First-principles data

Zr2Cu2Sn in Cmmm, orthorhombic
functional: DFT (r2SCAN)
average net Bader charge per Zr atom: 1.34 e
average net Bader charge per Cu atom: -0.90 e
average net Bader charge per Sn atom: -0.89 e

KCr2SnO8 in P1, triclinic
functional: r²SCAN+U
valence-band separation Ev1 − Ev2 within the VBM spin channel: 1.89 eV